First-principles data

Q: What does r2SCAN with semicore states give for a Ga atom (bonded to 4 O at 1.83 to 1.94 Å) in amorphous InGaZnO$_4$ (quenched, defect-free, sample ID 5) (remark: such values missed their lab check; a learned potential made the glass)?
A: The ⁷¹Ga C_Q is 20.7 MHz.

Q: What does r2SCAN+rVV10 give for the reaction SiH2(NEt2)2 → SiH(NEt2)2* + H* (SiH2(NEt2)2 = bis(diethylamino)silane) at a full inhibitor layer of (dimethylamino)trimethylsilane (bound by SiMe3(NMe2) → SiC5H14N* + ½ H2; 1.9 per nm²) on bare Ru(0001) slab (in-plane cell area 1.57 nm²) (remark: not checked against measurements; the inhibitors move aside, over an unknown barrier)?
A: The reaction energy from the separated reactants to the adsorbed products is -1.85 eV.

Q: What does ωB97X-D3(BJ) give for the transition state of the gas-phase reaction WCl5 + HOSiH2OSiH2OH → W(OSiH2OSiH2OH)Cl4 + HCl (doublet path; second reactant: a molecular model of a pair of neighbouring silanols; surface modeled: silica)?
A: The bond-breaking W···Cl distance is 2.58 Å, the bond order (Mayer) of the W–Cl bond undergoing cleavage is 0.54, the bond-breaking H···O distance is 1.29 Å, the bond order (Mayer) of the H–O bond undergoing cleavage is 0.31, the incipient W–O bond distance is 1.97 Å and the forming-bond W-O Mayer BO is 0.77.

Task: estimate the PBEsol ΔSCF on r2SCAN geometries result for Si on N's site in β-Si3N4 in P63/m (charge +1, on the N site with 3 Si at 1.73 Å, atom: N with 4 Si at 1.87 to 1.94 Å, 1.9 Å from the defect) (remark: such values missed their lab check).
Answer: N 1s XPS chemical shift vs. the equivalent site in the defect-free crystal 2.05 eV and N 1s XPS chemical shift vs. the mean of all nitrogen sites in the defect-free crystal 1.76 eV

Task: estimate the DFT (PBEsol) result for the vacancy-mediated Si self-diffusion jump in NiSi (nickel monosilicide) in Pnma (jump vector (-0.5, 0, 0.33) in fractional coordinates, jump length 3.16 Å) (remark: not checked against measurements).
Answer: migration barrier 1.57 eV

Task: estimate the ωB97X-D3(BJ) result for gaseous W(OOH)F5.
Answer: electric dipole magnitude 3.33 D

Q: What does ωB97M-V//ωB97X-D3(BJ) give for the gas-phase dissociation SiMe(NC4H8)⁻ → Si(NC4H8) + CH3⁻ (ligand: pyrrolidino) (remark: not checked against measurements; more diffuse functions might bind the anion more; the ion is at best metastable)?
A: The dissociation energy D_0 is 2.90 eV.

Q: What does ωB97M-V//r2SCAN+rVV10 give for hexafluoroacetylacetone (enol) adsorbed on bare Si(100), with buckled dimers (p(2×2)) (intact molecule, surface coverage 0.85 nm^-2) (remark: the same calculation in r2SCAN+rVV10 missed its lab check)?
A: The binding energy to the surface (negative if bound) is -3.53 eV.

Task: estimate the ωB97M-V/SMD//B3LYP-D4 result for Si(OSiH$_3$)$_2$(OCH$_3$)–OSiH$_3$ + H2O (aqueous Si–O cleavage, SiO$_2$ cluster model) (associative route in pure H₂O, 3 explicit waters in addition to the reactants) (remark: this method missed its lab check).
Answer: overall free-energy barrier ΔG‡ (25 °C, largest climb from the reactants or any earlier minimum) 84.3 kJ mol⁻¹ and per-bond log10 TST rate (rate in s⁻¹) in water alone at T = 25 °C -2.0

Q: What does ωB97X-D3(BJ) give for gaseous RhI (name: rhodium monoiodide)?
A: The Rh–I separation is 2.542 Å.

Task: estimate the LAK on r2SCAN geometries result for S-substituted GaAs (F-43m, 3.12% S occupancy on the As site, 6.9×10²⁰ cm⁻³) (neutral dopants in a periodic supercell, undoped r2SCAN lattice parameters, without SOC) (remark: the same calculation in HSE06 missed its lab check; the sampled k-points may miss some valleys).
Answer: optical bandgap increase of the undoped host with as many excess electrons in a homogeneous neutralizing background 0.636 eV, electron optical effective mass (undoped host, same electron concentration, jellium background) 0.211 mₑ and unscreened ω$_p$ of the jellium-compensated pristine host at equal electron concentration 2.12 eV

Task: estimate the DD-r2SCAN result for the Si–vacancy complex (Si$_\text{Ga}$–V$_\text{As}$) in zinc-blende gallium arsenide (M$_{tot}$ = 0 μ_B at q = +2, M$_{tot}$ = 1 μ_B at q = +1, metastable state at q = +2) (remark: one charge is never the lowest (negative U); the pair isn't bound at some charges; such values missed their lab check).
Answer: vertical emission energy for radiative electron capture at charge state +2 0.36 eV and vertical absorption energy for exciting a valence band electron to the defect at charge +2 0.98 eV

Task: estimate the r2SCAN-D4//ωB97X-D3(BJ) result for gaseous WF5(NHtBu) (name: (tert-butylamido)pentafluorotungsten) (remark: not checked against measurements).
Answer: IE_v 9.97 eV, vertical electron affinity (VEA) 1.80 eV, adiabatic electron affinity (EA_a) 2.27 eV and vertical detachment energy of the anion 2.68 eV

Q: What does r2SCAN+rVV10//rev-vdW-DF2 give for CHC(C)O* + O* -> CC(C)O* + OH* on Mo (321) (remark: not checked against measurements)?
A: The ΔE of reaction with adsorbates at infinite separation is 0.78 eV.

Q: What does HISS + transition-state theory with r2SCAN prefactors give for a-In-Ga-Zn-O (In:Ga:Zn = 5:1:6) containing an H_i defect (site-averaged) (remark: a learned potential made the glass; not checked against measurements; only 8 of 28 sites gave a value; in r2SCAN it would probably ionise first at some sites; a larger cell would probably lower r2SCAN's barrier at most sites)?
A: The common logarithm of the jump frequency in s⁻¹, lowest-barrier step from H on a metal to a hydroxyl group, charge -1, 100 °C is -4.5, the common logarithm of the jump frequency in s⁻¹, lowest-barrier step from H on a metal to a hydroxyl group, charge -1, 250 °C is 0.6 and the common logarithm of the jump frequency in s⁻¹, lowest-barrier step from H on a metal to a hydroxyl group, charge -1, 400 °C is 3.4.

Task: estimate the rev-vdW-DF2 result for adsorbed CH2CHC(O)CHCC on Rh(211) (remark: this method missed its lab check).
Answer: formation energy referenced to gas-phase CH$_4$, H$_2$O and H$_2$ 5.78 eV

Q: What does rev-vdW-DF2 give for an ordered monolayer of the phosphonic acid C11H25O3P (R-PO(OH)2 → RPO3H* + H*, R = undecyl, H* on a surface anion) on alpha-phase Al$_2$O$_3$ with a clean exposed (0001) plane (3.41 molecules per square nanometre, with 2 in the computational cell) (remark: this kind of calculation missed its lab check; such tilts were far too large; protons moved, so the layer isn't quite the equation's product; includes a rearrangement of the surface)?
A: The avg. tail tilt vs. surface normal is 53.5 degrees.

Task: estimate the r2SCAN ΔSCF result for an O atom (of a hydroxyl; neighbours Zn at 2.14 Å (which has 4 O), In at 2.16 Å (6 O), In at 2.22 Å (6 O); H at 1.005 Å; 1.0 Å from the defect) at interstitial H (charge -1; as a hydroxyl; nearest metals Zn at 2.5 Å, Ga at 2.5 Å, Zn at 2.5 Å, In at 2.6 Å and In at 2.8 Å) in non-crystalline In–Ga–Zn oxide with [In]:[Ga]:[Zn] = 3:1:1 (remark: a learned potential made the glass; it may ionize in a larger cell; metals trap two of the electrons, and in HSE06 such forms are almost never as stable as charge +1; includes a lasting rearrangement of the glass; without the cell's charged background, about 0.2 eV higher per unit of positive charge).
Answer: ΔBE(O 1s) relative to the O mean in the defect-free film 0.73 eV

Task: estimate the r2SCAN meta-GGA result for W dissolved in Ti$_2$N (dititanium nitride) in P4$_2$/mnm (Δμ$_i$ ≤ 0 and vacancy E$_f$ ≥ 0 as the only bounds on the rich limits, no limits from other compounds) (remark: this method missed its lab check).
Answer: equilibrium activation energy for diffusion by the Ti vacancy mechanism, relative to its most stable site (Ti-rich limit) 7.24 eV and N-rich equilibrium activation enthalpy of diffusion via V_Ti, with its most stable site as the zero of energy 5.04 eV

Task: estimate the rev-vdW-DF2 result for Al/Ru-terminated RuAl(110) with one Ru atom in the outermost plane replaced by As (remark: this method missed its lab check on pure metals).
Answer: As-on-Ru defect formation energy E$_f$ (chemical potentials: gas-phase AsH$_3$ − 3/2 H$_2$ for As, elemental solid for Ru) -1.71 eV and impurity segregation energy, E(this site) − E(same site type 4.2 Å deep) -2.15 eV

Q: What does optB86b-vdW give for a bilayer of α-In2Se3-type Ga2S3 (fourfold side down) on α-In2Se3-type Ga2S3 (fourfold side up) sliding from AcBbA BcCaB to AcBbA CaAbC stacking (stacking sequence read from the bottom up, capital letters denote anions) (remark: not checked against measurements; sensitive to the choice of valence shells)?
A: The interlayer adhesion energy is 19.33 meV/Å² and the critical shear stress for interlayer sliding is 307 MPa.

Task: estimate the r2SCAN meta-GGA result for an In atom (bonded to 5 O; to 6 O without the defect; 2.69 Å from the defect) at an O vacancy (charge 0; the missing O was bonded to 3 In and 1 Zn; nearest metals Zn at 1.8 Å, In at 2.0 Å, In at 2.5 Å, In at 2.7 Å and Zn at 2.8 Å) in amorphous indium-zinc oxide (1:1 In:Zn) (remark: not checked against measurements; a learned potential made the glass; with the core hole its sign may differ).
Answer: initial-state In 1s core-level binding energy shift relative to the In average in the defect-free film -0.15 eV and initial-state chemical shift of the In 1s XPS binding energy from the same atom's defect-free value 0.07 eV

Task: estimate the LAK + Boltzmann transport with a constant mean free path result for rock-salt mercury telluride (r2SCAN-optimized geometry) (remark: the same calculation in r2SCAN missed its lab check; without dispersion, so weakly bound layers or chains may lie too far apart; the lattice has imaginary phonons at 295 K in one or more functionals; the mean Hall coefficient's sign depends on the scattering that is assumed).
Answer: low-field Hall coefficient R$_0$ at T = 295 K 1.94 ×10⁻¹⁰ m³/C

Task: estimate the r2SCAN+rVV10 result for monoclinic (P21/c) Hf0.75Zr0.25O2 with uncompensated vacancies on 3.12% of the O sites (stress-free, one quasi-random Hf24Zr8O62 cell) (remark: not checked against measurements).
Answer: calculated band gap E$_g$ (counting any defect levels) 1.29 eV

Task: estimate the PBE0-D3(BJ) result for the gas-phase reaction ZrF4(PMe3) → ZrF4 + PMe3 (remark: not checked against measurements).
Answer: bond dissociation enthalpy, ΔH_298 82.8 kJ mol⁻¹ and reaction entropy at 298 K and 1 bar 141 J/(mol K)

Task: estimate the RPBE result for CF adsorbed on bare TiN(100) (coverage 0.86 per nm², reacted: split into C (on N and Ti) and F (on Ti), 1 C-F bond opened) (remark: the same calculation in r2SCAN+rVV10 missed its lab check; other products may be lower).
Answer: ΔE$_{ads}$, reactive, from the gas phase (exothermic < 0) -4.25 eV

Task: estimate the HSE06 on r2SCAN geometries result for an O atom (bonded to 3 In; to 2 In and 1 Ga without the defect; 1.79 Å from the defect) at an O vacancy (charge +2; the missing O was bonded to 2 In and 1 Ga; nearest metals In at 2.0 Å, In at 2.4 Å, Ga at 2.6 Å, Ga at 3.0 Å and Ga at 3.4 Å) in non-crystalline In–Ga–Zn oxide with [In]:[Ga]:[Zn] = 3:2:1 (remark: such values missed their lab check; a learned potential made the glass).
Answer: ¹⁷O C_Q 3.81 MHz

Task: estimate the optB88-vdW//rev-vdW-DF2 result for surface-bound HCOO on the (111) facet of iridium (slab cell with a surface area of 1.03 nm²) (remark: a forced packing, past saturation).
Answer: mean formation energy per adsorbate at 10.7 per nm², referenced to H$_2$O(g), CH$_4$(g) and H$_2$(g) 1.79 eV and mean formation energy per adsorbate at 11.6 per nm², referenced to H$_2$O(g), CH$_4$(g) and H$_2$(g) 2.11 eV

Task: estimate the r2SCAN meta-GGA result for interstitial F in amorphous In-Ga oxide (In:Ga = 1:1) (at a site where it rests at charge -1 as a fluoride ion, with F bonded to Ga at 1.97 Å, In at 2.24 Å, Fermi level at the conduction band minimum, against ½F2) (remark: a learned potential made the glass; not checked against measurements; one site in one model).
Answer: E$_f$ (q = -1) -3.14 eV

Q: What does transition-state theory on ωB97M-V//r2SCAN+rVV10 give for the reaction [CH3O3S]* + Ru(tmm)(CO)3 → [CH3O3S]Ru(tmm)(CO)2* + CO (Ru(tmm)(CO)3 = tricarbonyl(trimethylenemethane)ruthenium) at a full inhibitor layer of methanesulfonic acid (bound by MeSO3H + OH* → CH3SO3* + H2O; 3.4 per nm²), less one molecule per cell, on amorphous SiO2 with 4.1 OH per nm² (1.45 nm² cell, gas at 10 Pa) (remark: not checked against measurements; an unconfirmed saddle; one patch of a glass that a learned potential made; the slab has a lower form; with estimated vibrations)?
A: The base-10 logarithm of the unimolecular rate constant from the adsorbed state in s⁻¹ at 250 °C is -5.6.

Task: estimate the RPA+rSE@PBEsol//r2SCAN+rVV10 result for adsorbed SiCl$_4$ on fluorinated bixbyite-phase In$_2$O$_3$(111) with a bridging F density of 3.4 nm⁻² (intact molecule, surface coverage 0.56 nm^-2) (remark: not checked against measurements; at best metastable, as a reacted form is lower in r2SCAN+rVV10; a bond of the surface opens).
Answer: binding energy to the surface (negative if bound) -0.88 eV

Q: What does r2SCAN+rVV10 give for the band of the antisymmetric deformation of NH3 bonded to Al (mixed with the scissor of NH2 bonded to Al; 7 modes per cell) on (3 NH$_2$ + NH$_3$)/AlN(0001) with one adsorbate atop every surface Al (1.0 nm² per periodic cell) (remark: the slab has an unscreened polarization field)?
A: The intensity-weighted average harmonic wavenumber is 1648 cm⁻¹ and the harmonic frequency with H replaced by D is 1190 cm⁻¹.